First-principles data

α-In2Se3-like monolayer Al2O3, in a form that is polar, but stacked as AbBaC, on the polar form's lattice by r2SCAN+rVV10 (remark: not checked against measurements) -> relative energy with respect to the polar structure 6.37 meV per 5-atom cell
Mo (molybdenum) (space group Im-3m, No. 229), randomly placed Ga atoms on Mo sites, mean over directions with stationary atoms, 3.0 defects for every 100 sites of the host lattice by PBEsol + Kubo-Greenwood -> residual electrical resistivity 19.4 uOhm cm, residual resistivity per unit defect concentration 6.5 μΩ cm per % of sites
reaction NiCl2(g) + SiH4(g) → Ni(s) + SiCl2(g) + 2 H2(g) by CCSD(T) with measured sublimation enthalpies -> reaction enthalpy at 298 K -1.21 eV
N vacancy with added H near the interface of Si3N4 on the polar faces of Al0.25Ga0.75N, d = 1.2 Å into a-Si3N4 from the metal-polar (0001) Al0.25Ga0.75N interface (#1) by r2SCAN (remark: one site in one model; the passivant doesn't stay bonded at the defect; its depth differs with its charge; not checked against measurements) -> Eb (>0 bound) vs. interstitial H at 5.7 Å in a-Si3N4, EF = E_VBM(Al0.25Ga0.75N) -0.63 eV, binding energy of H referenced to interstitial H (5.7 Å into the amorphous Si3N4), Fermi energy at mid-gap of Al0.25Ga0.75N, positive = bound 0.16 eV
hydroxylated α-quartz SiO2(0001) (9.7 geminal silanols/nm²), etch step (*O)2SiF2 + HF(g) + MeOH(g) → (*O)SiF3 + *OH + CH3OH(g) (HF breaking the Si-O back bond, with MeOH as the proton's relay), 1.44 nm² surface cell by r2SCAN+rVV10 -> vacuum-aligned HOMO level of the starting slab -8.17 eV, lowest unoccupied level of the slab relative to the vacuum level before reaction -1.95 eV, highest occupied energy level of the slab relative to vacuum after the reaction step and removal of any gaseous product -8.19 eV, vacuum-aligned lowest unoccupied level of the product slab, free of gaseous products -1.94 eV
cubic yttrium(III) oxide (space group Ia-3, No. 206), fluorine–fluorine complex (F_O–F_O), charge -1, spin 1/2, about C1 symmetry, nucleus: Y with 6 O at 2.24 to 2.37 Å, 3.74 Å from the atom with the most spin by DD-PBE0 on HSE06 geometries -> net spin within the atom's Voronoi cell 0.121 electrons
ZrN (zirconium(III) nitride) (space group Fm-3m, No. 225), niobium interstitial defect (Nb_i) by PBEsol on r2SCAN geometries (remark: not checked against measurements) -> E_sol(Nb) vs. bulk Nb 10.26 eV
polar o-phase (Pca21) HfO2 (101) film with 8 layers of metal ions and vacuum on both sides, polar axis: c, surface substitution: one O by 2 F, substitutions per face: 3, cell area: 36 Å² by r2SCAN+rVV10 (remark: not checked against measurements; it may have no barrier to the lower form; only metastable) -> Δd_7,8/d_bulk (cation layers counted from the positive-polarization face) 2.1 %
4H-carborundum, phosphorus–titanium complex (P_C–Ti_Si), 4H polytype, charge 0, Cs but nearly C3v symmetry, atom: the defect's P, with 3 Si and 1 Ti as neighbours by RPBE at r2SCAN's lattice -> ωE (stiffest axis, all other atoms clamped) 446 1/cm
Si3Ge in the P-4m2 structure with 6.25% substitution of Ge by Mg (7.5×10²⁰ cm⁻³), periodically doped ordered alloy, neutral impurities, r2SCAN cell parameters from before doping, excluding SOC by TASK on r2SCAN geometries (remark: not checked against measurements; its carriers are neither clearly free nor bound; the valence band edge is ill-defined) -> ΔE on doping of the lowest split VBM level -0.654 eV, SW of the lowest VBM sublevel 23 %, doping shift ΔEv of the second-lowest-energy component of the split VB edge 0.307 eV, spectral weight of the second-lowest VBM-derived level 75 %
non-crystalline In-Ga oxide of metal composition In:Ga = 2:1, O atom (bonded to 2 In and 1 Ga; to 3 In and 1 Ga without the defect; 2.70 Å from the defect) at two interstitial H from a split H2 (charge 0; as one H on metal and a hydroxyl; the metals nearest to either H are In at 1.7 Å, Ga at 2.5 Å, In at 2.7 Å, In at 2.8 Å and In at 3.0 Å) by LAK on r2SCAN geometries (remark: such values missed their lab check; a learned potential made the glass) -> ¹⁷O quadrupolar coupling constant C_Q 3.20 MHz
elementary step Rh(acac)3* → Rh(acac)2* + acac* on Rh(111) with 0.6 acac nm⁻² preadsorbed, 1.57 nm² cell, acac: acetylacetonate by RPBE//rev-vdW-DF2 (remark: any barrier to entering the layer is left out; an earlier saddle may be higher) -> saddle-point energy with respect to the gaseous reactant 3.50 eV
a parallel bilayer of MoGe2N4 midway between AbBcBbA BcCaCcB and AbBcBbA CaAbAaC stacking, sites lettered from the bottom, anions in capitals by HSE06-D3(BJ) on r2SCAN+rVV10 geometries (remark: not checked against measurements; sensitive to the layer spacing, which this method didn't relax) -> energy relative to AbBcBbA BcCaCcB stacking 21.78 meV per unit cell
interstitial-type O defect near the boundary of non-crystalline HfO2 on non-crystalline InGa3Zn2O8, in a-HfO2, 0.1 Å from interface 2, nearest neighbours 1 In + 2 O (q = +2) and 2 Ga + 1 In + 1 Zn (q = -2) by HSE06 (remark: one site in one model; its depth differs with its charge) -> M_tot (spin) for charge state +2 0.00 μB, d(O–O), shortest bond of the O atom, q = +2 1.378 angstrom, IAO charge on the oxygen atom (q = +2) 0.01 e
pristine C54 TiSi2(001), Si atom (bonded to 3 H and Cl, and to Ti of the surface) of intact adsorbed SiH3Cl, surface coverage 0.64 nm⁻² by r2SCAN ΔSCF on r2SCAN+rVV10 geometries (remark: not checked against measurements; the thin slab distorts; the surface is metastable, as it has a lower form; at best metastable, as a reacted form is lower) -> vacuum-referenced Si 2p3/2 BE shift (adsorbate-free substrate's work function added) from the gas-phase SiH3Cl value for Si with bonds to 3 H and Cl -3.84 eV, initial-state part of the Si 2p3/2 shift (relative to Si bonded to 3 H and Cl in gaseous SiH3Cl, after adding the adsorbate-free surface's work function) -0.44 eV, final-state (screening) part of the Si 2p3/2 shift (relative to Si bonded to 3 H and Cl in gaseous SiH3Cl, after adding the adsorbate-free surface's work function) -3.40 eV
ScF3(100) (6-fold coordinated site), ligand transfer F* + SiCl2(CH3)2 → Cl* + SiFCl(CH3)2, which hands Cl to a top Sc atom (originally bonded to 6 F), 1.62 nm² surface cell by r2SCAN+rVV10 (remark: not checked against measurements) -> energy of the most stable bound state found, relative to the separated reactants -1.55 eV
reaction SiCl* + H* → HCl* + Si* on Ni-terminated δ-Ni2Si(100) (axes b < a < c) precovered with 15.3 Si per nm², surface cell area 1.05 nm² by optB88-vdW//rev-vdW-DF2 (remark: the same calculation in rev-vdW-DF2 missed its lab check on clean surfaces' barriers; the barrier may be too high, as the path starts above the reactants' lowest state) -> transition-state energy relative to the separately adsorbed products 0.47 eV
amorphous 5:1:6 indium-gallium-zinc oxide, Zn atom (bonded to 4 O; 3.38 Å from the defect) at an O vacancy holding one H (charge -1; as H on metal; the missing O was bonded to 3 In and 1 Ga; nearest metals In at 2.2 Å, In at 2.6 Å, Ga at 2.7 Å, In at 2.8 Å and In at 3.3 Å) by HSE06 on r2SCAN geometries (remark: such values missed their lab check; a learned potential made the glass; it may ionize in a larger cell; metals trap two of the electrons, and in HSE06 such forms are almost never as stable as charge +1) -> C_Q (e²qQ/h) of ⁶⁷Zn 19.4 MHz
Si(OSiH3)(OH)2–OSiH3 + H3O⁺(aq) (Si–O acid hydrolysis, SiO2 cluster model), 1 M etchant, 4 more waters treated explicitly, associative channel by LC-ωPBE-D3(BJ)/SMD//B3LYP-D4 (remark: this method missed its lab check; probably too high, as the hydronium must stay beside the bond) -> Gibbs energy of activation at 25 °C taken as the largest increase from the reactants or any preceding minimum 79.6 kJ/mol, per-bond log10 TST rate (rate in s⁻¹) for 1 M etchant at T = 25 °C -1.2
bare Si0.5Ge0.5(100), with buckled dimers (p(2×2)), O atom (in O3Ru; bonded to Ru, and to Si of the surface) of reacted RuO4 (split into ORu (on Ge and Si), 2 × O (on Ge and Si) and O (on Si)), coverage 0.82 per nm² by HSE06 ΔSCF on r2SCAN+rVV10 geometries (remark: its lab check passed, but had no case like this; one random arrangement of the alloy; other products may be lower) -> BE(O 1s) relative to E_vac of the surface prior to adsorption (single-line experimental calibration) 533.88 eV
V_O with added H near the a-ZrO2/a-Al2O3 interface, d_int = 5.4 Å (in a-ZrO2, from interface #1) by HSE06 (remark: one site in one model; a metastable level; the passivant doesn't stay bonded at the defect; includes a wider rearrangement of the stack; this method missed its lab check) -> Et − Ev (+3/+2), a-ZrO2 4.05 eV
AlN (aluminium nitride), nickel incorporated on the aluminum sublattice (Ni_Al), charge -2, spin 1/2, about Cs symmetry, nucleus: Al with 4 N at 1.82 to 1.93 Å, 3.05 Å from the atom with the most spin by DD-PBE0 on HSE06 geometries (remark: the isotropic part lacks core polarization) -> ²⁷Al Fermi contact coupling A_iso -2.54 MHz, ²⁷Al dipolar hyperfine coupling b (A∥ = a_iso + 2b) 0.80 MHz
rutile (titanium(IV) oxide), vanadium incorporated on the titanium sublattice, charge -1, spin 1, about D2h symmetry, nucleus: Ti with 6 O at 1.89 to 2.00 Å, 2.92 Å from the atom with the most spin, mean of 2 alike by HSE06 -> net spin within the atom's Voronoi cell 0.015 electrons, PAW-sphere s spin population of the atom 0.001 electrons, d-orbital spin population in the atom's PAW sphere 0.014 electrons
vitreous ZnSnO3, reaction Sn-O + H2 → Sn-H + H-O of one molecule with one Sn-O bond, at one 2.18 Å bond picked as typical, with the attacked Sn bonded to 6 O, and the leaving O to 1 Zn and 2 Sn at angles of 96° and 118° to the bond, before the molecule comes by r2SCAN+rVV10 (remark: a learned potential made the glass) -> q_Bader(attacked Sn) 2.52 e, QTAIM charge of the leaving O atom -1.29 e